Simulation summary

| Formula | Symmetry | System | Method | Remark | Result |
|---|---|---|---|---|---|
| beta-quicksilver | #139 | neutral H interstitial defect (H_i), 32-atom cell | HSE06 | doubtful | density of states N(E) averaged over approximately EF ± 0.4 eV 0.192 states/eV per atom |
| titanium zinc oxide (Ti2ZnO) | #63 | - | r2SCAN | - | theoretical E_gap 0.00 eV |
| intermetallic Ta3TiCu3 | #187 | - | PET-OMAD-S (machine-learned potential) | - | formation enthalpy -0.01 eV per atom |
| intermetallic BaNi3Zn2 | #191 | neutral Ba monovacancy (V_Ba), 36-atom cell | r2SCAN | - | average nearest-neighbor outward relaxation at the defect site 0.039 Å; maximum host-atom displacement 1.277 Å |
| intermetallic HfZr2 (10-11) surface | #191 | 10.0 Å film | PBEsol | - | surface formation energy 1.98 J/m^2 |
| zirconium cobalt silicide (ZrCoSi) | #62 | (010) slab, 5.7 Å film | PBEsol+DMFT | - | largest local d moment surviving at long times in the paramagnet 0.160 Bohr magnetons; max. d-shell μ_inst 1.436 Bohr magnetons; mass enhancement m*/m 1.190 |
| rubidium thallium cadmium selenide (RbTlCdSe2) | #12 | (010) slab, 6.6 Å film | PBEsol+D3(BJ) | - | CBM depth below vacuum 2.29 eV |
| intermetallic CaPdZnGa (11-20) surface | #160 | 8.7 Å film | mBEEF | - | vacuum work function 3.91 eV |